Calculated properties

PBEsol gives Mg4 S1 Se2 Te1 (I-42m) a volume of 26.8 Å³/atom.